Simulation summary

We ran PBEsol on rutile (titania) (remark: doubtful: it includes the strain energy of another functional's geometry) and found that its E_f is -3.1 eV/atom. In the lab, TiO2 (P42/mnm) shows a formation enthalpy of -944 kJ/mol (rutile, 298 K).
When a sheet of Bi3SbS2TeSe3 in Cm (2 ML) is calculated with PBEsol+D3 (remark: doubtful), the valence band maximum below the vacuum level is 5.8 eV.